Calculated properties

| formula | symmetry | case | method | remark | result |
|---|---|---|---|---|---|
| BaTiO2S | Pmm2 | -2.4% biaxial strain in the (010) plane | DFT (PBEsol) | without LO-TO splitting | ω_max(Γ) 762 cm-1 |
| Co2 Gd1 | F-43m | - | DFT (PBEsol) | - | V/N 14 Å^3/atom |
| hcp Ir | P63/mmc | -3% biaxial strain in the (0001) plane | DFT (PBE) | - | N(E) within ~0.2 eV of E_F 1.158 states/eV per atom; ⟨v_F⟩ 5.702 10⁵ m/s; E_strain 53.81 meV atom⁻¹; average of the two in-plane principal stresses (tension taken as positive) -22.10 GPa |
| H1 I3 K4 | P4/mmm | - | PBE0@PBE | - | calculated VBM–CBM gap 4.9 eV |